Task: estimate the rev-vdW-DF2 result for solid La(C5Me5)2(C5HMe4) (C5HMe4 has SMILES Cc1c(C)c(C)[cH-]c1C) (molecular crystal, space group P-1, 4 formula units per primitive cell, hypothetical packing copied from the Dy analogue).
Answer: average length of the La–C bonds 2.860 Å, intermolecular d_min(C···H) 2.56 Å, closest intermolecular H···H contact 2.11 Å and closest intermolecular C···C contact 3.35 Å